Calculated properties

GeBiTe2 in R-3m, no. 166; GGA-PBE; density of states within about 0.4 eV of the Fermi level 0.505 states/eV per atom
Al4Ta3C6 in R-3m, on the lattice of Al4Hf3C6; GGA-PBE; density of states within about 0.4 eV of the Fermi level 0.215 states/eV per atom
Ta2Nb2ZrMoN6 in P-6, no. 174, cell parameters taken from Ta2Nb2VMoN6; LDA; density of states within about 0.4 eV of the Fermi level 0.121 states/eV per atom
CaMg14Ta in P-6m2, no. 187; r²SCAN; density of states within about 0.4 eV of the Fermi level 0.541 states/eV per atom